DFT results

- NaGaTeSe [Cc]: r2SCAN+rVV10 band centre from the valence band top (filled shells, Te 5p) -1.57 eV, electrons per atom (filled shells, Se 4p) 4.7, band centre from the valence band top (filled shells, Se 4p) -2.11 eV
- AgAsSe₂ [R3̄]: r2SCAN+rVV10 band centre from the valence band top (filled shells, Se 4p) -3.04 eV